DFT results

* HfZr2SeS5 in Cm: LDA (remark: doubtful: it includes the strain energy of another functional's geometry) mixing energy relative to HfZr₂Se₆ and HfZr₂S₆ in the P-31m structure 0.665 meV per atom